Simulation summary

Within optB88-vdW//r²SCAN+rVV10, the reaction HfI4 → HfI3* + I* at a full inhibitor layer of acetylacetone (enol) (bound by Hacac → C5H7O2* + ½ H2; 2.7 per nm²) on clean Cu(111) surface (A = 1.48 nm² per cell) (remark: not checked against measurements; from a constrained structure, not a true saddle; the inhibitors move aside, over an unknown barrier; the top may be a constrained point on the way into the layer) is found to have an E_TS − E(separated reactants) of -0.35 eV and a change in transition-state energy due to the inhibitor (inhibited − uninhibited, most favorable site on each) of 1.62 eV. Within HSE06-D3(BJ)//r²SCAN+rVV10, the reaction O-H* + HfCpCl3 → O-Hf(C5H5)Cl2* + HCl (HfCpCl3 = trichloro(cyclopentadienyl)hafnium) at a full inhibitor layer of acetic acid (bound by AcOH + OH* → C2H3O2* + H2O; 3.4 per nm²) on amorphous SiO2 with 4.1 OH per 100 Å² of surface (A = 1.45 nm² per cell) (remark: not checked against measurements; an unconfirmed saddle; one patch of a glass that a learned potential made; the slab has a lower form) is found to have an E_TS − E(separated reactants) of 0.76 eV, a transition-state energy relative to the adsorbed state of 1.75 eV and a change in transition-state energy due to the inhibitor (inhibited − uninhibited, most favorable site on each) of 1.27 eV.